DFT results

1. TiMoCl6 (C2, monoclinic): r2SCAN+U+rVV10 volume per atom 24.4 Å^3/atom
2. NaMnAsPO7 (P1, triclinic): DFT (r2SCAN) largest site-resolved magnetic moment 3.28 μB, saturation magnetisation μ_0M_s 0.00 T, FM stabilisation energy against the most favourable competing order -4 meV per magnetic atom
3. RbAlS2 (C2/c, monoclinic): r2SCAN+rVV10 crystallographic density Dx 2.66 g cm⁻³, cohesive energy 4.19 eV per atom
4. Na5Mo3S8 (R3m): DFT (r2SCAN) crystallographic density Dx 3.78 g cm⁻³, cohesive energy 3.91 eV per atom